Computed values

B1WC run on tetragonal Al₃B₂As₅ in I-4m2 finished: computed E_g^dir = 1.376 eV
HSE run on rhombohedral lead sulphide in R3m finished: computed E_g^dir = 2.431 eV, direction-averaged hole mass m_h (harmonic mean) = 0.583 m0 [lab value: PbS (Fm-3m): hole mass = 0.1 m_e (approximate); PbS (rocksalt, Fm-3m): smallest direct gap = 0.41 eV (300 K, direct)]